At the RPBE//r2SCAN+rVV10 level, the removal of one surface atom as Co(g) on H/Co(0001) with 4.8 H atoms nm⁻² adsorbed on the originally clean surface (0.63 nm² cell) (remark: not checked against measurements; an upper bound) shows a lowest removal energy found among the sites, with any ligands supplied by the surface of 5.61 eV. According to HSE06//r2SCAN+rVV10, the removal of one surface atom as GeCl2(g) on H-saturated Ge(111) (one H bonded to each top Ge atom) after 4.8 HCl per nm² have been adsorbed (1.25 nm² cell) (remark: not checked against measurements; a rebuilt layer, which a real surface needn't reach; an upper bound) has a lowest removal energy found among the sites, with any ligands supplied by the surface of 2.41 eV. According to r2SCAN+rVV10, the removal of one surface atom as Rh(g) on F/Rh(111) with 12.1 F atoms nm⁻² adsorbed on the originally clean surface (0.75 nm² cell) (remark: not checked against measurements; a rebuilt layer, which a real surface needn't reach; an upper bound; r2SCAN+rVV10's magnetism here may be an artefact) has a lowest removal energy found among the sites, with any ligands supplied by the surface of 6.14 eV. At the RPBE//r2SCAN+rVV10 level, the removal of one surface atom as NbF5(g) on F/Nb(110) with 26.1 F atoms nm⁻² adsorbed on the originally clean surface (0.92 nm² cell) (remark: not checked against measurements; a rebuilt layer, which a real surface needn't reach; an upper bound) shows a lowest removal energy found among the sites, with any ligands supplied by the surface of 0.03 eV. At the rev-vdW-DF2//r2SCAN+rVV10 level, the removal of one surface atom as SiCl4(g) on α-quartz SiO2(0001) after exchange of 2.8 O/nm² for Cl at a Cl:O ratio of 2:1, starting from the bare siloxane termination (1.44 nm² cell) (remark: not checked against measurements; a rebuilt layer, which a real surface needn't reach; an upper bound) shows a lowest removal energy found among the sites, with any ligands supplied by the surface of 8.44 eV. At the rev-vdW-DF2//r2SCAN+rVV10 level, the removal of one surface atom as NH3(g) on GaN(0001) (0.75 ML OH and 0.25 ML H2O filling the Ga top sites) + 3.8 HF adsorbed per nm² (1.05 nm² cell) (remark: not checked against measurements; a rebuilt layer, which a real surface needn't reach; an upper bound; the polar slab has an unscreened field; the starting surface has a lower form) shows a lowest removal energy found among the sites, with any ligands supplied by the surface of 1.52 eV. According to RPBE//r2SCAN+rVV10, the removal of one surface atom as NH3(g) on AlN(0001), with OH on three in four of the top Al atoms and H2O on the rest, after adsorbing 8.0 HCl per nm² (1.00 nm² cell) (remark: not checked against measurements; a rebuilt layer, which a real surface needn't reach; an upper bound; the polar slab has an unscreened field; the starting surface has a lower form) has a lowest removal energy found among the sites, with any ligands supplied by the surface of 0.39 eV. At the RPBE//r2SCAN+rVV10 level, the removal of one surface atom as Ta(g) on bare TaN(100) in the cubic structure following hydrogen adsorption, 20.8 × 10¹⁴ cm⁻² H added (0.77 nm² cell) (remark: not checked against measurements; a rebuilt layer, which a real surface needn't reach; an upper bound; its electronic state is in doubt; r2SCAN+rVV10's magnetism here may be an artefact; the slab may be too thin; the starting surface has a lower form) shows a lowest removal energy found among the sites, with any ligands supplied by the surface of 9.82 eV. According to r2SCAN+rVV10, the removal of one surface atom as Si(g) on 4H-SiC(000-1), with one H on each top C atom, after adsorbing 1.0 O per nm² (0.98 nm² cell) (remark: not checked against measurements; a rebuilt layer, which a real surface needn't reach; an upper bound; on the hexagonally stacked one of this polytype's two terraces) has a lowest removal energy found among the sites, with any ligands supplied by the surface of 9.09 eV. According to r2SCAN+rVV10, the removal of one surface atom as ZrCl4(g) on HCl-exposed hydroxylated m-ZrO2(001) (starting surface 7.5 bridging OH/nm², HCl uptake 7.5 per nm²) (1.07 nm² cell) (remark: not checked against measurements; a rebuilt layer, which a real surface needn't reach; an upper bound) has a lowest removal energy found among the sites, with any ligands supplied by the surface of 3.20 eV. At the RPBE//r2SCAN+rVV10 level, the removal of one surface atom as CCl4(g) on diamond(111), with one H on each top C atom, after replacing 9.1 H per nm² by Cl (0.88 nm² cell) (remark: not checked against measurements; an upper bound; its electronic state is in doubt) shows a lowest removal energy found among the sites, with any ligands supplied by the surface of 3.57 eV. At the rev-vdW-DF2//r2SCAN+rVV10 level, the removal of one surface atom as AuCl3(g) on Cl/Au(111) with 10.3 Cl atoms nm⁻² adsorbed on the originally clean surface (0.87 nm² cell) (remark: not checked against measurements; a rebuilt layer, which a real surface needn't reach; an upper bound) shows a lowest removal energy found among the sites, with any ligands supplied by the surface of 1.92 eV. At the rev-vdW-DF2//r2SCAN+rVV10 level, the removal of one surface atom as SiF4(g) on rearranged bare C54-TiSi2(001) carrying 11.5 adsorbed F per nm² (1.57 nm² cell) (remark: not checked against measurements; a rebuilt layer, which a real surface needn't reach; an upper bound) shows a lowest removal energy found among the sites, with any ligands supplied by the surface of 0.35 eV. At the rev-vdW-DF2//r2SCAN+rVV10 level, the removal of one surface atom as Mo(g) on initially bare Mo(211), after adsorbing 1.0 S per nm² (0.97 nm² cell) (remark: not checked against measurements; an upper bound; its electronic state is in doubt; r2SCAN+rVV10's magnetism here may be an artefact) shows a lowest removal energy found among the sites, with any ligands supplied by the surface of 7.58 eV. At the rev-vdW-DF2//r2SCAN+rVV10 level, the removal of one surface atom as H2O(g) on rearranged hydroxyl-terminated (OH) hexagonal La2O3(0001) slab after HCl adsorption at 6.7 molecules nm⁻² (1.20 nm² cell) (remark: not checked against measurements; a rebuilt layer, which a real surface needn't reach; an upper bound) shows a lowest removal energy found among the sites, with any ligands supplied by the surface of 1.65 eV. According to RPBE//r2SCAN+rVV10, the removal of one surface atom as H2O(g) on initially bare (110)-oriented rutile SnO2 after a surface uptake of 1.6 × 10¹⁴ HF/cm² (1.29 nm² cell) (remark: not checked against measurements; an upper bound; sensitive to the slab's thickness) has a lowest removal energy found among the sites, with any ligands supplied by the surface of 3.20 eV.